| crystal | symmetry | case | theory | result |
|---|---|---|---|---|
| MnNi3S4 | No. 215 | - | PET-OMat-S (machine-learned potential) | lowest Γ-point phonon frequency excluding acoustic modes (imaginary reported as negative) 110.2 cm^-1 |
| BaCa2O3 | No. 71 | - | LDA | lowest Γ-point phonon frequency excluding acoustic modes (imaginary reported as negative) -124.2 cm^-1; one-third of the trace of the high-frequency dielectric tensor 4.082; n_avg (long-wavelength limit, mean over directions) 2.021 |
| CaSc2TiO6 | No. 148 | constrained to the CaSc2HfO6 lattice | r2SCAN | lowest Γ-point phonon frequency excluding acoustic modes (imaginary reported as negative) 130.6 cm^-1; one-third of the trace of the high-frequency dielectric tensor 4.015; n_avg (long-wavelength limit, mean over directions) 2.004; birefringence (n_e − n_o) -0.371 |
| Pd3Cu | No. 194 | - | PBEsol | lowest Γ-point phonon frequency excluding acoustic modes (imaginary reported as negative) 77.24 cm^-1; 300 K lattice-scattering resistivity in the basal plane 9.467 μΩ-cm; phonon-limited electrical resistivity ρ_c at 300 K 22.55 μΩ-cm; λ 0.290; electron mean free path at 300 K 9.344 nm |
| CdHgO2 | No. 122 | - | r2SCAN | lowest Γ-point phonon frequency excluding acoustic modes (imaginary reported as negative) 34.12 cm^-1 |
| Ca2SnGeS4 | No. 10 | constrained to the Ca2SnGeSe4 lattice | LDA | lowest Γ-point phonon frequency excluding acoustic modes (imaginary reported as negative) -84.26 cm^-1 |
| Cd6ZnS2Se5 | No. 160 | - | PET-OMAD-S (machine-learned potential) | lowest Γ-point phonon frequency excluding acoustic modes (imaginary reported as negative) 18.77 cm^-1 |
| Ti3Ir2PdAl3 | No. 189 | - | r2SCAN | lowest Γ-point phonon frequency excluding acoustic modes (imaginary reported as negative) 96.32 cm^-1 |